DFT results

SevenNet-l3i5+D3(BJ) (machine-learned potential) run on tetragonal ordered BaZr0.5Ti0.5O3 (No. 123), relaxed from a Pmm2 structure finished: E − E(P4/mmm) = 0.00 meV atom⁻¹